First-principles data

Within r²SCAN+U, rhombohedral K$_{4}$CeAc$_{3}$O$_{8}$ in R$\bar{3}$m, No. 166 is found to have an average Bader volume of K of 20.5 Å³, an average Bader volume of Ce of 19.2 Å³, an average Bader volume of Ac of 22.7 Å³ and an average Bader volume of O of 18.1 Å³.
Ba3Cu3Si2 in R-3m was studied in DFT-r2SCAN, where its average Bader volume of Ba equals 27.7 Å³, its average Bader volume of Cu equals 19.4 Å³ and its average Bader volume of Si equals 28.4 Å³.
K6Ge2O7 in P21/c was studied in DFT-r2SCAN, where its average Bader volume of K equals 20.3 Å³, its average Bader volume of Ge equals 8.2 Å³ and its average Bader volume of O equals 18.8 Å³.
cubic NpNi in Fd$\bar{3}$m, No. 227 was studied in DFT-r2SCAN, where its average Bader volume of Np equals 17.4 Å³ and its average Bader volume of Ni equals 12.5 Å³.
Within r²SCAN+rVV10, triclinic C$_{9}$H$_{13}$CuN$_{4}$S$_{4}$ in P$\bar{1}$, No. 2 is found to have an average Bader volume of Cu of 12.6 Å³, an average Bader volume of C of 9.4 Å³, an average Bader volume of N of 12.4 Å³, an average Bader volume of H of 6.1 Å³ and an average Bader volume of S of 26.4 Å³.
orthorhombic Cs$_{3}$Pb$_{2}$Cl$_{4}$F$_{3}$ in Imm2, No. 44 was studied in r²SCAN+rVV10, where its average Bader volume of Cs equals 38.9 Å³, its average Bader volume of Pb equals 23.4 Å³, its average Bader volume of Cl equals 36.0 Å³ and its average Bader volume of F equals 18.3 Å³.
tetragonal EuRh$_{2}$P$_{2}$ in I4/mmm, No. 139 was studied in DFT-r2SCAN, where its average Bader volume of Eu equals 16.7 Å³, its average Bader volume of Rh equals 16.0 Å³ and its average Bader volume of P equals 15.6 Å³.
orthorhombic CaV$_{2}$B$_{6}$ in Immm, No. 71 was studied in DFT-r2SCAN, where its average Bader volume of Ca equals 12.2 Å³, its average Bader volume of V equals 8.6 Å³ and its average Bader volume of B equals 9.6 Å³.
Within DFT-r2SCAN, vuagnatite (CaAlSiO$_{4}$(OH)) is found to have an average Bader volume of Ca of 11.1 Å³, an average Bader volume of Al of 3.2 Å³, an average Bader volume of H of 1.1 Å³, an average Bader volume of Si of 2.8 Å³ and an average Bader volume of O of 13.4 Å³.
rhombohedral Sc$_{2}$(SeO$_{3}$)$_{3}$·3H$_{2}$O in R3c, No. 161 was studied in DFT-r2SCAN, where its average Bader volume of Sc equals 8.5 Å³, its average Bader volume of H equals 2.0 Å³, its average Bader volume of Se equals 16.6 Å³ and its average Bader volume of O equals 16.6 Å³.
Within DFT-r2SCAN, pyrochlore Tm$_{2}$Ru$_{2}$O$_{7}$ is found to have an average Bader volume of Tm of 11.9 Å³, an average Bader volume of Ru of 11.0 Å³ and an average Bader volume of O of 11.6 Å³.
Within DFT-r2SCAN, Co2N in Cmmm is found to have an average Bader volume of Co of 10.0 Å³ and an average Bader volume of N of 8.1 Å³.
Within r²SCAN+U, Gd2MnSbO7 in Imma is found to have an average Bader volume of Gd of 14.2 Å³, an average Bader volume of Mn of 8.2 Å³, an average Bader volume of Sb of 9.0 Å³ and an average Bader volume of O of 13.1 Å³.
Within r²SCAN+U, monoclinic Li$_{4}$CoCr$_{3}$O$_{8}$ in P2/m, No. 10 is found to have an average Bader volume of Li of 2.9 Å³, an average Bader volume of Co of 7.2 Å³, an average Bader volume of Cr of 7.4 Å³ and an average Bader volume of O of 11.9 Å³.
Within r²SCAN+rVV10, monoclinic Y$_{3}$ScSb$_{4}$ in P2/c, No. 13 is found to have an average Bader volume of Y of 16.7 Å³, an average Bader volume of Sc of 12.7 Å³ and an average Bader volume of Sb of 41.3 Å³.
Within DFT-r2SCAN, orthorhombic Ca$_{4}$AgZn$_{3}$ in Pmm2, No. 25 is found to have an average Bader volume of Ca of 16.8 Å³, an average Bader volume of Ag of 38.2 Å³ and an average Bader volume of Zn of 35.2 Å³.
Sr2RhGa6 in P-3m1 was studied in DFT-r2SCAN, where its average Bader volume of Sr equals 18.3 Å³, its average Bader volume of Rh equals 23.1 Å³ and its average Bader volume of Ga equals 20.5 Å³.
Within DFT-r2SCAN, orthorhombic La$_{5}$Y$_{2}$In in Fmm2, No. 42 is found to have an average Bader volume of La of 34.4 Å³, an average Bader volume of Y of 28.3 Å³ and an average Bader volume of In of 41.4 Å³.
triclinic C$_{14}$H$_{10}$CdN$_{6}$S$_{2}$ in P$\bar{1}$, No. 2 was studied in r²SCAN+rVV10, where its average Bader volume of Cd equals 15.7 Å³, its average Bader volume of C equals 9.9 Å³, its average Bader volume of N equals 16.3 Å³, its average Bader volume of H equals 6.3 Å³ and its average Bader volume of S equals 30.2 Å³.
Pt6InGa in P4/mmm was studied in DFT-r2SCAN, where its average Bader volume of Pt equals 16.9 Å³, its average Bader volume of In equals 12.7 Å³ and its average Bader volume of Ga equals 10.3 Å³.
Within DFT-r2SCAN, GeO2 in C2/m is found to have an average Bader volume of Ge of 6.1 Å³ and an average Bader volume of O of 11.6 Å³.
orthorhombic TiCo$_{3}$Zn$_{2}$ in Cmmm, No. 65 was studied in DFT-r2SCAN, where its average Bader volume of Ti equals 9.2 Å³, its average Bader volume of Co equals 13.3 Å³ and its average Bader volume of Zn equals 11.9 Å³.
hexagonal La$_{8}$CoGa$_{3}$ in P6$_{3}$mc, No. 186 was studied in DFT-r2SCAN, where its average Bader volume of La equals 27.1 Å³, its average Bader volume of Co equals 25.7 Å³ and its average Bader volume of Ga equals 34.6 Å³.
Within DFT-r2SCAN, triclinic Ag$_{2}$AuSn$_{2}$ in P$\bar{1}$, No. 2 is found to have an average Bader volume of Ag of 19.5 Å³, an average Bader volume of Au of 23.9 Å³ and an average Bader volume of Sn of 23.8 Å³.